Computed values

compound, symmetry, system, theory, remark, energy of substitution [eV]
TiTaC2, I41/amd, "N substituting for C, 1 in 16", HSE06, doubtful: it includes the strain energy of another functional's geometry, -1.23
akimotoite (MgSiO3), R-3, "Hf substituting for Mg, 1 in 14", r2SCAN, -, 5.32
Pd2B, "Pnnm, No. 58", "In atom occupying a Pd lattice site, 1/16 substitution", HSE06, -, 1.55
cubic FeBaO3, "Pm-3m, No. 221", "Mn atom occupying a Fe lattice site, 1/7 substitution", r2SCAN, "doubtful: the cells may differ in a second way, such as a distortion that only some of them made, so their differences needn't come from the stated change", -1.59
Ta4BaO6, "P4/mmm, No. 123", "Sr atom occupying a Ba lattice site, 1/4 substitution", PBEsol, -, 0.28
GeAs2Te4, "R-3m, No. 166", "B atom occupying a Ge lattice site, 1/4 substitution", rev-vdW-DF2, -, 2.40
LaRu4B4, P42/n, "Ca substituting for La, 1 in 4", HSE06, -, 1.48
HgCu2SiSe2Te2, "C2, No. 5", "Br atom occupying a Te lattice site, 1/8 substitution", HSE06, doubtful, 0.52
Mn5Si3, "P6_3/mcm, No. 193", "Cu atom occupying a Mn lattice site (15-fold site), 1/20 substitution", PBEsol, doubtful, 0.60
Ca2Ni3GaSi4, C222, "Co substituting for Ni (4-fold site), 1 in 9", PET-OMat-S (machine-learned potential), -, 0.38
PdIr2Y3, "C2/m, No. 12", "Pt atom occupying a Pd lattice site, 1/4 substitution", SevenNet-l3i5 (machine-learned potential), -, -0.50
Zn3Cd2SSe4, "R3m, No. 160", "In atom occupying a Cd lattice site (next to 3 S and 1 Se), 1/8 substitution", HSE06, -, 1.36
NbCo4Cu, F-43m, "Ir substituting for Co, 1 in 16", r2SCAN, -, -0.36
InSn2SbTe5, "P2_1, No. 4", "Cd atom occupying a Sb lattice site, 1/4 substitution", HSE06, doubtful: it includes the strain energy of another functional's geometry, 0.01
Al4In3As5Sb2, "Cm, No. 8", "Pb atom occupying an In lattice site (site 2 of 3), 1/9 substitution", SCAN, doubtful: it includes the strain energy of another functional's geometry, 1.47
TaZrHfSe6, "P3m1, No. 156", "Cl atom occupying a Se lattice site (site 2 of 6), 1/24 substitution", r2SCAN, doubtful: it includes the strain energy of another functional's geometry, -0.34
Sn2GeS2Se4, "C2/m, No. 12", "vanadium atom occupying a Sn lattice site, 1/6 substitution", r2SCAN+D3(BJ)-ATM, -, -0.60
In4PAs2Sb, "I-4, No. 82", "Si atom occupying an As lattice site (site 2 of 2), 1/8 substitution", PET-OMAD-S (machine-learned potential), -, 1.22
Ga3N2As, "P6_3mc, No. 186", "Mg atom occupying a Ga lattice site (next to 4 N), 1/24 substitution", LDA, doubtful: it includes the strain energy of another functional's geometry, -1.77
TaSn3S4Se4, Pm, "Te substituting for Se (site 1 of 3), 1 in 8", r2SCAN+D3(BJ), -, 0.53
RhIr2Te6, C2/m, "Bi substituting for Ir, 1 in 12", LDA, doubtful: it includes the strain energy of another functional's geometry, 1.35
Al3Ni2Rh, "P4/mmm, No. 123", "Li atom occupying a Ni lattice site, 1/8 substitution", HSE06, -, 1.00
MoW2Ta, "P4/mmm, No. 123", "Hf atom occupying a Ta lattice site, 1/8 substitution", r2SCAN, -, 0.51
In2GeSTe2, I4mm, "As substituting for S, 1 in 5", PBEsol, -, 0.61